1. oxidative addition reaction PtCl₂(CO) + H₂O → PtH(OH)Cl₂(CO) in the gas phase: transition-state theory with Eckart tunneling on PBE0-D3(BJ)//ωB97X-D3(BJ) (remark: the same calculation in ωB97M-V missed its lab check on rates; may be far slower at low pressure; the pair may be trapped as a complex) log10 of the high-pressure-limit rate constant (cm³ molecule⁻¹ s⁻¹) at 100 °C -25.4, log10 of the high-pressure-limit rate constant (cm³ molecule⁻¹ s⁻¹) at 200 °C -22.9, log10 of the high-pressure-limit rate constant (cm³ molecule⁻¹ s⁻¹) at 300 °C -21.2, log10 of the high-pressure-limit rate constant (cm³ molecule⁻¹ s⁻¹) at 400 °C -19.9
2. the gas-phase dissociative ionization e⁻ + GaMe(Me-amd) → Ga(Me-amd) + CH3⁺ + 2 e⁻, Me-amd: N,N'-dimethylacetamidinato: B2GP-PLYP-D3(BJ)//ωB97X-D3(BJ) (remark: not checked against measurements) 0 K thermochemical limit for the reaction 11.04 eV
3. amorphous Si3N4 with 4.3 NH2 and 4.3 NH per nm², WCl5 adsorbed on a full inhibitor layer of acetylacetone (enol) (bound by Hacac + NH2* → C5H7O2* + NH3; 3.4 per nm²), less one molecule per cell,, 1.16 nm² cell: transition-state theory on optB88-vdW//r²SCAN+rVV10 (remark: not checked against measurements; one patch of a glass that a learned potential made; the slab has a lower form; with estimated vibrations) Arrhenius Ea for molecular desorption at 400 °C 1.88 eV, log10 of the first-order rate constant for molecular desorption in s⁻¹ at 250 °C 0.9, log10 of the first-order rate constant for molecular desorption in s⁻¹ at 400 °C 4.9, log10 of the first-order rate constant for molecular desorption in s⁻¹ at 550 °C 7.5
4. bixbyite indium oxide, Cd substituting for In, Wyckoff position 24d, coordinated by 6 O at an average distance of 2.19 Å: DD-RSH-CAM (remark: this charge state isn't settled) shortest Cd–O bond length, q = +1 2.15 Å, displacement of Cd from the lattice site in charge state +1 0.13 Å, shortest Cd–O bond length, q = -1 2.23 Å, displacement of Cd from the lattice site in charge state -1 0.02 Å
5. BuOH adsorbed on bare RuO2(110), adsorbed without dissociation, 0.85/nm²: r²SCAN+rVV10 (remark: the slab's magnetism is unchecked; the slab's magnetism is probably much exaggerated) total Bader charge summed over the adsorbate atoms, net of nuclear charge 0.18 e, change in work function on adsorption (ΔΦ) -0.96 eV, absolute Hirshfeld spin moment of the adsorbate 0.01 μB
6. isolated In⁰–Cs⁰ atom pair, lowest-energy electronic solution found, vs. two non-interacting atoms: scalar-relativistic Hartree-Fock (remark: not checked against measurements) energy relative to the separated atoms at R = 0.8 Å 776.6 eV, energy relative to the separated atoms at R = 0.9 Å 496.0 eV, energy relative to the separated atoms at R = 1 Å 317.2 eV, energy relative to the separated atoms at R = 1.1 Å 206.7 eV, energy relative to the separated atoms at R = 1.2 Å 138.5 eV, energy relative to the separated atoms at R = 1.3 Å 95.26 eV
7. sublimation 1/2 Al2(tBu)4(CH5N2)2(s) → AlC9H23N2(g) (CH5N2 has SMILES C[N-]N), disordered molecular crystal modeled as ordered, space group P21/c, 2 formula units in the primitive cell: rev-vdW-DF2 (remark: this method missed its lab check on differences between like compounds; this functional's sublimation energies depend on the pseudopotentials) vibrationless sublimation energy Δ_subE at 0 K 164.8 kJ/mol, Δ_subH at 298 K (approximated by static Δ_subE − 2RT) 159.9 kJ/mol
8. interstitial C at the asymmetric 35.4° grain boundary (1 -4 1)/(-11 -4 5) (Σ27) in bcc W, site ranked 11 of 77 from the most stable by a learned potential, 0.78 solute atoms per nm²: r²SCAN + Landauer transport (remark: this method missed its lab check on pure metals' clean boundaries) increase in resistance-area product over the clean boundary 0.102 fΩ m², RA product 1.55 fΩ m², average electron reflection coefficient, incident from the (1 -4 1) grain 57.6 %, average electron reflection coefficient, incident from the (-11 -4 5) grain 56.6 %, ballistic Landauer conductance per unit area 0.3673 ×10¹⁵ S/m²
9. nickel monosilicide in Pnma, orthorhombic, Fe interstitial: r²SCAN (remark: not checked against measurements; it pushes an atom of Ni off its site) heat of solution of Fe from bulk iron 1.29 eV
10. regular Hf-O bond near the interface of amorphous HfO2 on monolayer MoS2, 2.1 Å into the amorphous HfO2 from interface 1, total charge 0, reaction: Hf-O + H2 → Hf-H + H-O: r²SCAN+rVV10 (remark: one path at one site in one model; not checked against measurements) activation energy of the forward reaction 0.60 eV, backward barrier 0.16 eV, energy of reaction (final minus initial state) 0.43 eV
11. gaseous GeCl2(NMe2)⁺, singlet, cation of: dichloro(dimethylamido)germanium: ωB97X-D3(BJ) Ge(center)–Cl(ligand) distance 2.054 Å, R_Ge–N 1.728 Å, Cl–Ge–Cl angle 118 degrees, chlorine–germanium–nitrogen angle 121 degrees
12. dissociative electron attachment to gas-phase InF₂Br yielding F⁻ and InFBr: ωB97M-V//ωB97X-D3(BJ) (remark: not checked against measurements) 0 K thermochemical limit for the reaction 1.09 eV
13. the reaction BH3* → BH2* + H* on Rh(111): optB88-vdW//rev-vdW-DF2 (remark: the same calculation in rev-vdW-DF2 missed its lab check) intrinsic activation energy of the surface step, from the adsorbed reactant 0.07 eV, transition-state energy referenced to the vapour-phase reactant -2.37 eV
14. polar orthorhombic (Pca21) HfO2 with Mg on 3.12% of the cation sites and compensating vacancies on 1.56% of the O sites, stress-free, one quasi-random Hf31MgO63 cell: r²SCAN (remark: not checked against measurements) mean high-frequency relative permittivity 4.64
15. formation of the Cl⁺ fragment ion from gaseous InCl₂(NC₄H₈)⁺ by neutral loss of InCl(NC₄H₈), ligand: pyrrolidino: ωB97M-V//ωB97X-D3(BJ) (remark: not checked against measurements; the ion is at best metastable) 0 K dissociation energy 8.91 eV
16. a-InGaZnO₄ at a low density of 5.53 g/cm³, O atom (bonded to 1 In, 1 Ga and 1 Zn; to 1 In, 1 Ga and 2 Zn without the defect; 2.54 Å from the defect) at an O vacancy holding one H (charge +1; as H on metal; the missing O was bonded to 2 In and 1 Ga; nearest metals In at 2.0 Å, In at 2.2 Å, Ga at 2.9 Å, Ga at 3.1 Å and Zn at 3.2 Å): HSE06 on r²SCAN geometries (remark: such values missed their lab check; a learned potential made the glass) ¹⁷O NMR quadrupolar coupling parameter C_Q 5.09 MHz